Simulation summary

We ran r2SCAN+rVV10 on the band of the antisymmetric Ga-C stretch of CH3 bonded to Ga (one mode per cell) at the reacting site after the step O-H* + GaMe3 → O-GaMe2* + CH4 on α-cristobalite SiO2(101) with a single-silanol density of 4.9 nm⁻² (1.6 nm² cell) (remark: the product may have lower forms) and found that its mean bond length ⟨r⟩ of the stretching bonds is 1.947 Å and its longitudinal Cartesian force constant between the bonded atoms is 12.8 eV/Å².

When the band of the antisymmetric N-H stretch of weakly hydrogen-bonded NH2 bonded to Si (5 modes per cell) at the reacting site before the step N-H* + Hf(NMe2)4 → N-Hf(NMe2)3* + HNMe2 on β-Si3N4(0001) with 6.0 NH2 and 6.0 NH per nm² (1.5 nm² cell) is calculated with rev-vdW-DF2, the mean bond length ⟨r⟩ of the stretching bonds is 1.021 Å.

When the band of the antisymmetric Ge-H stretch of GeH3 bonded to Si (2 modes per cell) at the reacting site after the step GeH4(g) → GeH3* + H* (at two neighbouring top atoms (bare Si and bare Si)) on otherwise H-saturated Si(111) surface (1.2 nm² cell) is calculated with rev-vdW-DF2 (remark: the product may have lower forms), the mean bond length ⟨r⟩ of the stretching bonds is 1.542 Å.

We ran rev-vdW-DF2 on the band of the Hf-Cl stretch of Cl bonded to Hf (one mode per cell) at the reacting site after the step N-H* + HfCl4 → N-HfCl3* + HCl on AlN(10-10) with 1 ML NH2 atop surface Al and 1 ML H atop surface N (one per site) (0.9 nm² cell) (remark: the product may have lower forms) and found that its mean bond length ⟨r⟩ of the stretching bonds is 2.362 Å.

We ran DFT-PBEsol on the band of the Si-Ge stretch of GeH3 bonded to Si (mixed with the motion of the slab's own bonds; one mode per cell) at the reacting site after the step GeH4(g) → GeH3* + H* (at the two atoms of one dimer (bare Si and bare Si)) on clean Si0.5Ge0.5(001)-2×1 (2.5 nm² cell) (remark: the product may have lower forms) and found that its mean bond length ⟨r⟩ of the stretching bonds is 2.375 Å.

We ran rev-vdW-DF2 on the band of the O-H stretch of hydrogen-bonded OH bonded to two Al (the higher in wavenumber of 2 such; one mode per cell) at the reacting site after the step O-H* + SiMe3(NMe2) → O-SiMe3* + HNMe2 on hydroxylated α-Al2O3(0001) slab bearing 15.3 bridging OH per square nanometer of surface (1.4 nm² cell) (remark: the product may have lower forms) and found that its mean bond length ⟨r⟩ of the stretching bonds is 0.973 Å.

When the band of the Mo-Cl stretch of Cl bonded to Mo (mixed with the skeletal bend at Hf bonded to seven O; 2 modes per cell) at the reacting site after the step O-H* + MoO2Cl2 → O-MoO2Cl* + HCl on hydroxylated (-111) surface of monoclinic HfO2 with 2.3 terminal OH/nm² and 2.3 bridging OH/nm² (1.3 nm² cell) is calculated with rev-vdW-DF2 (remark: the product may have lower forms), the mean bond length ⟨r⟩ of the stretching bonds is 2.274 Å.

When the band of the symmetric N-H stretch of NH2 bonded to two Ru (one mode per cell) at the reacting site after the step NH3 → NH2* + H* (NH3 dissociates at a bond to H) on bare Ru(0001) (1.0 nm² cell) is calculated with DFT-PBEsol (remark: the product may have lower forms), the mean bond length ⟨r⟩ of the stretching bonds is 1.027 Å.

When the band of the antisymmetric C-H stretch of CH3 bonded to Si (6 modes per cell) at the reacting site after the step C-H* + SiMe3(NMe2) → C-SiMe3* + HNMe2 on hydrogen-terminated diamond (111) surface with one H on each surface C (0.9 nm² cell) is calculated with DFT-PBEsol (remark: the product may have lower forms), the mean bond length ⟨r⟩ of the stretching bonds is 1.104 Å.

When the band of the C-Si stretch of SiH3 bonded to C (mixed with the motion of the slab's own bonds; one mode per cell) at the reacting site after the step SiH4(g) → SiH3* + H* (at two bonded surface atoms (bare Si and bare C)) on otherwise H-terminated 4H-SiC(11-20) (1.1 nm² cell) is calculated with rev-vdW-DF2 (remark: the product may have lower forms), the mean bond length ⟨r⟩ of the stretching bonds is 1.920 Å.